HSE06 gives NdCsO2 (11-20) [P6_3/mmc, No. 194] (outermost layer NdCsO2, subsurface NdCsO2, from the bulk band edges) (remark: 4f levels left out) an ionization energy of 3.65 eV.

HSE06 predicts that ZnY2S4 (121) [Pnma, No. 62] (outermost layer S, subsurface 2 S, from the bulk band edges) has an ionization energy of 6.81 eV.

r2SCAN gives Nb3K2O5Cl7 (100) [C2/c, No. 15] (outermost layer K, subsurface 3 Cl, from the bulk band edges) an ionization energy of 7.28 eV.

HSE06 gives the (311) surface of ErPtSb [F-43m] (ending in half a plane of Er over Sb, from the bulk band edges) (remark: 4f levels left out) an ionization energy of 3.20 eV.